Calculated properties

At the DFT-r2SCAN level, AuLaPdSn (P-6m2) shows a lightness (L*) of 72, an a* value of -3, a b* of 9 and a chroma in the CIE L*a*b* colour space of 9.